DFT (PBEsol) gives KRbMg2As2 (P4mm) a mean electron effective mass of 0.13 m_e.
DFT (PBEsol) gives Ba2PbGeO6 (P21) a density of 6.004 g/cm³, a mean distance to the nearest neighbour of 2.026 Å, a lattice constant a of 4.376 Å, a lattice constant b of 13.71 Å, a lattice constant c of 5.998 Å and a β of the conventional cell of 90.35 °.
PET-OMat-S (machine-learned potential) gives ZrV5 (Cmmm) a bulk modulus of 137 GPa.
LAK gives RbLiTl2BrCl3 (Pm) a hole mass (harmonic mean over directions) of 1.644 m_e.
r2SCAN meta-GGA gives K2HfF4BrCl (Cm) a calculated band gap of 5.8 eV.
HISS predicts that MoPt (Pmma) has a lowest optical phonon at the zone centre (negative if imaginary) of 104.8 cm⁻¹.
DFT (PBEsol) predicts that KRb3Cl4F4 (Amm2) has a static dielectric constant of 9.
PET-OMat-S (machine-learned potential) gives V3IrPt2 (C2/m) a formation energy of -0.6 eV/atom.
SevenNet-0 (machine-learned potential) predicts that Ti3Si3Mo2Ru4 (I4/mmm) has a formation energy of -0.7 eV/atom.
DFT (PBEsol) gives Y6Pd2Li3Ag (I4mm) a calculated band gap of 0.0 eV.
HSE12s gives BaPdCuGa (R3m) a lowest optical phonon at the zone centre (negative if imaginary) of 44.39 cm⁻¹.
HSE06 hybrid DFT predicts that BeGePAs (Cc) has a mean distance from Be to its 4 nearest neighbours of 2.211 Å.